DFT results

Calculations on SrIrTcO<sub>6</sub> (space group P-31c, no. 163) with HSE06 yield a band gap by HSE06 of 0.31 eV.
With r²SCAN, we obtain for Rh2IrO6 (space group P42/mnm) (remark: the magnetic order is undecided) a largest atomic moment of 0.18 μB, a magnetisation of 0.06 T, a size of the spin polarisation at Fermi level of 37 % and a lead of parallel spins over the best other order of 3 meV per magnetic atom.
With r²SCAN, we obtain for UCo<sub>4</sub>B<sub>4</sub> (space group P4<sub>2</sub>/nmc, no. 137) a net magnetic moment of 0.0 μB per atom.
With PBE, we obtain for CoAsS (space group P213) a net magnetic moment of 0.0 μB per atom.
Calculations on beta-TeI (space group C2/m, no. 12) with HSE06 yield a computed band gap of 1.2 eV. Measurements on it find a band gap of 0.78 eV (β, single crystal, thermal gap from conductivity, electrical conductivity vs temperature).
Calculations on C<sub>2</sub>O<sub>2</sub>N<sub>2</sub>S<sub>2</sub> (space group C2/c, no. 15) with r2SCAN+D4 yield a density of 2.19 g/cm³ and an energy above competing phases of 377 meV/atom.
With r²SCAN, we obtain for Y<sub>3</sub>Ni<sub>2</sub> (space group C2/m, no. 12) a formation energy of -0.3 eV per atom.
Calculations on Tl<sub>2</sub>PtF<sub>6</sub> (space group P-3m1, no. 164) with r2SCAN+rVV10 yield a volume of 16 Å³ per atom.
Calculations on NiSb2O4 (space group P42/mbc) with r2SCAN+U yield a density of 5.75 g/cm³ and an energy above competing phases of -28 meV/atom.
Calculations on YbCu<sub>2</sub>O<sub>2</sub> (space group I4<sub>1</sub>/amd, no. 141) with r²SCAN yield a formation energy of -1.5 eV per atom.
Calculations on CsPt<sub>2</sub>IrSe<sub>6</sub> (space group P-31m, no. 162) with r2SCAN+rVV10 yield an energy given off on taking up O2 of 3.43 eV per molecule and a mass that the first step takes up as O2 of 1.0 %.
Calculations on Cs2VAs2 (space group Ibam) with r²SCAN yield a computed least direct gap of 0.18 eV.
Calculations on Rb<sub>2</sub>CoCrS<sub>4</sub> (space group C2/m, no. 12) with r2SCAN+rVV10 yield a largest atomic moment of 1.85 μB, a magnetisation of 0.00 T and a lead of parallel spins over the best other order of -148 meV per magnetic atom.
With HSE06, we obtain for Nd2O2(O2) (space group C2/m) (remark: 4f levels left out) a computed band gap of 5.4 eV.
With r2SCAN+rVV10, we obtain for KPdI<sub>3</sub> (space group P2/m, no. 10) a computed least direct gap of 0.98 eV.
Calculations on NdCrO4 (space group I41/amd) with r2SCAN+U (remark: 4f levels left out) yield a swelling on filling with Li of 4.8 %, a mean voltage on filling with Li of 2.66 V, a mean binding energy of Li in the voids of 2.66 eV per atom, a Li atoms taken up per formula unit of 1 and an energy above rivals once filled with Li of 65 meV per atom.
Calculations on LaPtAu (space group Pnma, no. 62) with r2SCAN+rVV10 yield a shear modulus of 31 GPa and a Young's modulus of 84 GPa.
With r2SCAN+U, we obtain for Sr4CrOsTc2O12 (space group P4/m) a formation energy of -2.5 eV per atom.
With r2SCAN+rVV10, we obtain for SnBiAsTe (space group R-3m) a formation energy of -0.1 eV per atom.
With r²SCAN, we obtain for K<sub>2</sub>BiCl<sub>6</sub> (space group P2<sub>1</sub>/c, no. 14) a volume of 31 Å³ per atom.
With r2SCAN+rVV10, we obtain for KTl<sub>2</sub>PdCl<sub>5</sub> (space group P4/mmm, no. 123) a volume of 29 Å³ per atom.
With PBE, we obtain for ScNi<sub>4</sub>Zn<sub>3</sub> (space group P4/mmm, no. 123) a formation energy of -0.3 eV per atom.
Calculations on Li3Be2Ti2F13 (space group P3) with the learned potential PET-MAD, at its own relaxed structure and not DFT's yield a volume in a learned potential, at its own relaxed structure of 12.09 Å³ per atom, a formation energy in a learned potential, at its own relaxed structures of -3.362 eV per atom and an energy above rivals in a learned potential, at its own relaxed structures of 95 meV per atom.
With PBE force theorem, Monte Carlo, we obtain for Heusler TiMnCo<sub>2</sub> (transition: Curie) a Curie temperature by the force theorem of 966 K.